DFT results

We ran hybrid DFT (HSE06) on tetragonal (P42/nmc) Hf0.25Zr0.75O2 with Ge on 3.12% of the cation sites (stress-free, one quasi-random Zr24Hf7GeO64 cell) (remark: the same calculation in r2SCAN+rVV10 missed its lab check) and found that its average low-frequency dielectric constant at constant strain is 49.3, its lowest principal static dielectric constant at constant strain is 18.8, its intermediate principal component of the static permittivity tensor (clamped) is 64.2 and its largest principal low-frequency dielectric constant, clamped (fixed strain) is 64.9.

We ran ωB97M-V/C-PCM//B3LYP-D4 on the oxidation of the Si–Si bond in the silicon cluster model Si(SiH3)2(OH)–SiH3 by aqueous peracetic acid (3 further explicit waters, etchant at 1 mol/L, multistep oxidation) (remark: this method missed its lab check; the change with temperature is unreliable) and found that its base-10 logarithm of the per-bond Eyring rate in s⁻¹ at 80 °C and an etchant concentration of 1 mol L⁻¹ is -2.8.

We ran DFT (LDA) on an antiparallel bilayer of PtSe2 on ZrS2 midway between AbC AcB and AbC BaC stacking (sites lettered from the bottom, anions in capitals, strained to a common lattice) (remark: not checked against measurements) and found that its relative stacking energy (AbC AcB set to zero) is 24.40 meV per unit cell, its interlayer spacing d (between the facing atomic planes) is 2.964 Å and its ΔV (top vacuum − bottom vacuum) is 46.9 mV.

We ran r2SCAN+rVV10 on the reaction Ru(tmm)(CO)3 → Ru(tmm)(CO)2* + CO (Ru(tmm)(CO)3 = tricarbonyl(trimethylenemethane)ruthenium) at a full inhibitor layer of butylphosphonic acid (bound by BuPO3H2 + OH* → PC4H10O3* + H2O; 0.7 per nm²) on methyl-terminated amorphous SiO2 with residual OH (2.8 Si-CH3 and 1.4 OH per nm²), a model of SiOCH (1.45 nm² cell) (remark: one patch of a glass that a learned potential made; the slab may have a lower form) and found that its qB(reacting O, TS) from Bader charge analysis is -1.67 e, its qB(reacting Ru, TS) from Bader charge analysis is 0.85 e and its qB(reacting C, TS) from Bader charge analysis is 1.18 e.

When the reaction O-H* + MoCp2H2 → O-MoH2(C5H5)* + CpH (MoCp2H2 = bis(cyclopentadienyl)dihydridomolybdenum) at a full inhibitor layer of acetic acid (bound by AcOH + OH* → C2H3O2* + H2O; 5.4 per nm²), less one molecule per cell, on a-Al2O3 with a surface OH coverage of 7.2 per nm² (1.11 nm² cell) is calculated with r2SCAN+rVV10 (remark: not checked against measurements; one patch of a glass that a learned potential made; the reference layer relaxed to a lower form; the separated products may be too high; the slab has a lower form), the reaction energy from the separated reactants to the separated products is 1.54 eV.

We ran hybrid DFT (HSE06) on N on O's site in amorphous In-Ga oxide (In:Ga = 1:2) (at an O site originally bonded to Ga at 1.89 Å, Ga at 2.10 Å, In at 2.21 Å, In at 2.24 Å) (remark: a learned potential made the glass; not checked against measurements, and a related check on crystals missed; a single hole may be bound too weakly; one site in one model) and found that its effective U of the defect is -0.52 eV.

We ran r2SCAN+rVV10 on the etch step (*Ge)(*GeH)2GeH + H2O(g) + H2O(g) → (*GeH)2GeH(OH) + *GeH + H2O(g) (H2O breaking the Ge-Ge back bond, with a second H2O as the proton's relay) on Ge(110) with a monolayer of H (one on each outermost Ge atom) (1.36 nm² cell) (remark: this method missed its lab check on barriers) and found that its activation barrier relative to the adsorbed reactants is 1.74 eV, its transition-state energy relative to the separated reactants is 1.19 eV and its transition-state energy relative to the adsorbed products is 0.74 eV.

We ran rev-vdW-DF2 on SiClF* on Si-terminated t-MoSi2(112) and found that its q_Bader(ads) is -0.08 e, its ΔΦ (after minus before adsorption) at one adsorbate per 1.24 nm² is 0.36 eV and its highest harmonic wavenumber of the adsorbate is 812 cm^-1.

We ran rev-vdW-DF2 on CH3CH(CH3)CHC(CH3)CH3 on the (10-11) surface of ruthenium (remark: this method missed its lab check) and found that its adsorption energy E_ads (negative = bound) is -1.50 eV and its formation energy ΔEf with respect to gaseous CH4 and H2 is 3.57 eV.

We ran rev-vdW-DF2 on Ni(111) (FM state) with P on one Ni site 2.0 Å deep and found that its height of P relative to the top atomic plane of the clean surface is -1.98 Å, its off-site displacement of P is 0.01 Å, its shortest P–Ni distance is 2.40 Å, its Bader net atomic charge Q(P) is -0.19 e, its change in the slab's magnetic moment is -2.6 μB and its maximum host-atom displacement Δr_max is 0.04 Å.

We ran ωB97M-V//ωB97X-D3(BJ) on the gas-phase dissociation NHBr⁻ (in loosely held pieces) → NBr + H⁻ (remark: not checked against measurements) and found that its dissociation energy at 0 K is 4.27 eV.

We ran LDA on r2SCAN+rVV10 geometries on a vacancy of N at the 180° domain wall on (11-20) in wurtzite AlN (the armchair inversion boundary, charge +3, one defect per 107 Å² of wall, wall moving held flat) (remark: not checked against measurements) and found that its ΔE‡ for motion of the undefected domain wall, same area of wall is 1.946 eV.

When the C(Ge) defect in zinc-blende GeSi (ordered model, neutral, 1e20 defects/cm³, 300 K, relaxation-time approximation) is calculated with r2SCAN + T-matrix and Boltzmann transport (remark: this method missed its lab check; the real, disordered material conducts heat much less well), the upper cutoff frequency for 50% of the cumulative phonon thermal conductivity is 1.7 THz and the MFP at the 50% point of the phonon thermal conductivity accumulation function is 940 nm.

When the gas-phase ligand exchange InCp + Al(CH3)3 → In(CH3) + Al(CH3)2Cp is calculated with transition-state theory with Eckart tunneling on PBE0-D3(BJ)//ωB97X-D3(BJ) (remark: not checked against measurements; a lower saddle may exist), the log10 k_HPL at 100 °C (k in cm³/molecule/s) is -26.5, the log10 k_HPL at 200 °C (k in cm³/molecule/s) is -23.9, the log10 k_HPL at 300 °C (k in cm³/molecule/s) is -22.2 and the log10 k_HPL at 400 °C (k in cm³/molecule/s) is -20.9.

When the gas-phase dissociative ionization e⁻ + W(OMe)2 → W(OMe)⁺ + OCH3 + 2 e⁻ is calculated with ωB97M-V//ωB97X-D3(BJ) (remark: not checked against measurements; a ground state's spin is unsure), the minimum energy thermochemically required for the reaction at 0 K is 12.35 eV.

We ran DFT-PBEsol on Ir (Fm-3m, #225) (in compression along [100], other stresses relaxed) (remark: past the first instability in r2SCAN) and found that its compressive load per unit instantaneous area at 10% axial shortening is 49.4 GPa, its compressive load per unit instantaneous area at 12% axial shortening is 55.6 GPa, its compressive load per unit instantaneous area at 14% axial shortening is 57.7 GPa, its compressive load per unit instantaneous area at 15% axial shortening is 56.6 GPa and its compressive load per unit instantaneous area at 16% axial shortening is 52.3 GPa.

We ran RPBE//rev-vdW-DF2 on the reaction Ni(CO)4* → Ni(CO)3* + CO* on Al/Ni-terminated NiAl(110) precovered with 3.2 CH3 per nm² (0.94 nm² cell) (remark: it may split as it lands) and found that its intrinsic activation energy of the surface step, from the adsorbed reactant is 0.02 eV.

We ran LC-ωPBE-D3(BJ)/SMD//B3LYP-D4 on Si–Ge bond cleavage in SiH2F-GeH3 (a cluster model of SiGe) by F⁻ in aqueous solution (3 further explicit waters, etchant at 1 mol/L, associative path) (remark: this method missed its lab check) and found that its free energy of the product complex with respect to the isolated reactants at 25 °C is -79.5 kJ mol⁻¹.

When the gas-phase dissociation n-C4H10 → nPr + CH3 (parent molecule: butane) is calculated with CCSD(T)//ωB97X-D3(BJ) (remark: not checked against measurements), the BDE at 0 K is 3.75 eV.

We ran PW6B95-D3(BJ)//ωB97X-D3(BJ) on the gas-phase reaction MoOCl4 + Si(OCH3)(OSiH3)3 → MoO(OSi(OSiH3)3)Cl3 + CH3Cl (second reactant: a molecular model of a methoxy group; surface modeled: silica) (remark: not checked against measurements; the new group bends back onto the metal, which a surface may not allow) and found that its heat of reaction ΔH at 298 K is -66.1 kJ mol⁻¹.

We ran DFT (r2SCAN) on an ordered alloy with In on 1 of 16 Si sites in Si (Fd-3m) (neutral Si15In cell of symmetry F-43m, in shear on (111) along [11-2], other stresses relaxed) and found that its strain along the plane normal under 42% shear is -1.9 %.

When gas-phase bond cleavage in ZrS2⁻ yielding ZrS + S⁻ is calculated with ωB97M-V//ωB97X-D3(BJ) (remark: not checked against measurements; a ground state's spin is unsure; spin-contaminated), the dissociation energy at 0 K is 5.05 eV.

We ran ωB97M-V//ωB97X-D3(BJ) on the gas-phase dissociation GaMe(tBu)⁺ → GaMe⁺ + tBu (remark: not checked against measurements) and found that its dissociation energy at 0 K is 2.99 eV.

When a single Ti adatom on the Ti(0001) surface (unreacted with the surface) is calculated with RPBE (remark: the same calculation in r2SCAN+rVV10 missed its lab check; the slab's magnetism may be an artefact), the adatom binding energy Eb, free-atom reference (positive = bound) is 4.11 eV.